DFT results

Task: estimate the r²SCAN result for a (10-10)-oriented surface of Hf2CrB6 [No. 191] (4.6 Å film).
Answer: magnetic moment per atom 0.22 Bohr magnetons per atom

Task: estimate the PBEsol result for a (100)-oriented surface of Ru2Ir3Co2 [No. 12] (4.3 Å film).
Answer: magnetic moment per atom 0.56 Bohr magnetons per atom

Task: estimate the vdW-DF result for the (311) surface of L12 MnNi3 [Pm-3m] (6.3 Å film).
Answer: magnetic moment per atom 1.34 Bohr magnetons per atom

Q: What does r²SCAN give for the (100) surface of Fe3RhPd2 [Cmmm] (7.5 Å film)?
A: The magnetic moment per atom is 1.89 Bohr magnetons per atom.

Task: estimate the PBEsol result for the (100) surface of EuOBr [P4/nmm] (9.9 Å film).
Answer: magnetic moment per atom 2.00 Bohr magnetons per atom

Q: What does HSE06 give for a (100)-oriented surface of Pu2Ni2In [No. 127] (7.1 Å film) (remark: not the ground state)?
A: The magnetic moment per atom is 2.12 Bohr magnetons per atom.

Task: estimate the OFR2 result for Pu2Pt2In [No. 127] (remark: not the ground state).
Answer: magnetic moment per atom 2.02 Bohr magnetons per atom

Q: What does r²SCAN give for CuAl2-type FeSn2 (remark: not the ground state)?
A: The magnetic moment per atom is 0.71 Bohr magnetons per atom.